DFT results

| Formula | Space group | Case | Method | Wavenumber below which vibrational modes carry 50% of the heat current [1/cm] | Wavenumber below which vibrational modes carry 90% of the heat current [1/cm] |
|---|---|---|---|---|---|
| hexagonal AcCl3 | P63/m, hexagonal | temp. 600 K | r²SCAN+rVV10 | 38 | 86 |
| orthorhombic Sr5Si2P6 | Pbam, orthorhombic | temp. 600 K | r²SCAN+rVV10 | 56 | 185 |
| SrSnSe3 | Pnma | at 600 K | r²SCAN+rVV10 | 43 | 120 |
| C2H13B11KNO | C2/m | at 300 K | r²SCAN+rVV10 | 39 | 94 |
| cubic Na2Mg2P3O9N | P213, cubic | temp. 300 K | r²SCAN | 45 | 98 |
| tetragonal Ce2CdO2Se2 | P42/nmc, tetragonal | temp. 300 K | r²SCAN | 54 | 334 |
| Ba2Nb2O7 | Cmc21 | at 300 K | r²SCAN | 79 | 323 |
| cubic Mg3NiO4 | Pm-3m, cubic | temp. 300 K | r²SCAN+U | 88 | 334 |
| triclinic Ba3SrSb2O9 | P-1, triclinic | temp. 300 K | r²SCAN | 56 | 417 |
| cubic GeSi64 | P-43m, cubic | temp. 300 K | r²SCAN | 124 | 255 |
| tetragonal SmOCl | P4/nmm, tetragonal | temp. 300 K | r²SCAN | 83 | 412 |
| tetragonal CsGa3 | I-4m2, tetragonal | temp. 600 K | r²SCAN | 33 | 79 |
| Al4SiO8 | C2/m | at 600 K | r²SCAN | 154 | 379 |
| baddeleyite-type NbON | P21/c, monoclinic | temp. 600 K | r²SCAN | 109 | 324 |
| BaSrAs2 | P-62m | at 300 K | r²SCAN+rVV10 | 39 | 101 |
| tetragonal Sr2CuFeO3S | P4/nmm, tetragonal | temp. 300 K | r²SCAN | 74 | 376 |
| rhombohedral ZnNi2IrO6 | R3, rhombohedral | temp. 600 K | r²SCAN+U | 61 | 135 |
| orthorhombic TiRu7O16 | Immm, orthorhombic | temp. 300 K | r²SCAN | 73 | 207 |
| alpha-B | R-3m | at 600 K | r²SCAN | 193 | 448 |
| tetragonal CuIn2PS2 | I-4m2, tetragonal | temp. 600 K | r²SCAN | 32 | 78 |
| inverse spinel CuFe2O4 | Imma, orthorhombic | temp. 600 K | r²SCAN+U | 73 | 204 |
| CdCl2-type CoCl2 | - | temp. 300 K | r²SCAN+U+rVV10 | 63 | 139 |
| orthorhombic BaIn2Se2S2 | Cccm, orthorhombic | temp. 600 K | r²SCAN+rVV10 | 29 | 87 |
| CoPtO2 | R-3m | at 600 K | r²SCAN+U | 113 | 320 |